DFT results

According to r2SCAN, CsCuBeS2 (Cmme, #67) has a hole eff. mass (a direction) of 0.31 m0 and a hole effective mass along the c axis of 1.4 m0.